| formula | symmetry | system | functional | remark | result |
|---|---|---|---|---|---|
| bond scission of adsorbed CH3NHCCH2 that gives CH2CNHCH2* and H* on nickel (111) | - | - | rev-vdW-DF2 | this method missed its lab check | reaction barrier measured from the adsorbed reactant 0.84 eV |
| quartz (SiO2) | P3221, no. 154 | F–H complex (F_O–H_i), charge -1, spin 1/2, about C1 symmetry, nucleus: O with 2 Si at 1.59 to 1.71 Å, 3.02 Å from the atom with the most spin | HSE06 | this charge is never the stable one | spin-up minus spin-down p occupation in the atom's PAW sphere 0.012 electrons |